1. Fm-3m Pt(111) on Fm-3m HfO2(110), fit 3: r2SCAN+rVV10 (remark: this method failed a lab check: work of separation) work of separation 1.65 J/m²
2. P4/nmm BiOBr(001) on I-4 Cu2ZnSnS4(001), fit 2: r2SCAN+rVV10 work of separation 0.380 J/m², shortest distance across 2.93 Å, interface dipole -0.578 eV
3. bilayer ZnAs2O4: r2SCAN+rVV10 work of separation 0.356 J/m², shear stiffness 24.1 GPa/nm, gap between the layers' outermost nuclei 2.93 Å
4. C2/m TaSb2(001) on P63mc CdS(10-10): r2SCAN+rVV10 (remark: this method failed a lab check: work of separation) work of separation 1.51 J/m²
5. Pd3Te2(110) [Cmcm]/gold(111) [Fm-3m] junction: r2SCAN+rVV10 work of separation 1.76 J/m², shortest distance across 2.68 Å, contact potential -0.326 eV
6. carbon(0001) [P6_3/mmc]/zirconia(111) [Fm-3m] junction: r2SCAN+rVV10 (remark: this method failed a lab check: work of separation) work of separation 0.389 J/m²
7. yttrium oxyorthogermanate (10-1) [C2/c]/tin dioxide (110) [P4_2/mnm] junction: r2SCAN+rVV10 work of separation 1.42 J/m², shortest distance across 2.06 Å, interface dipole -1.28 eV
8. F-43m AlSb(110) on R3c Ag3AsS3(11-20): r2SCAN+rVV10 work of separation 0.763 J/m², shortest distance across 2.30 Å, interface dipole 0.342 eV
9. hafnium nitride (100) [Fm-3m]/pentatungsten trisilicide (100) [I4/mcm] junction: r2SCAN+rVV10 work of separation 2.14 J/m², shortest distance across 2.23 Å, contact potential -2.22 eV
10. strontium metaniobate (010) [P2_1/c]/zinc selenide (110) [F-43m] junction: r2SCAN+rVV10 work of separation 0.503 J/m², shortest distance across 2.04 Å, interface dipole -0.865 eV
11. OsAs2(010) [Pnnm]/molybdenum ditelluride (0001) [P6_3/mmc] junction: r2SCAN+rVV10 work of separation 0.429 J/m², shortest distance across 3.12 Å, interface dipole 0.469 eV
12. Ba2Nb5O9(001) [P4/mmm]/silicon carbide (110) [F-43m] junction: r2SCAN+rVV10 (remark: this method failed a lab check: work of separation) work of separation 1.89 J/m²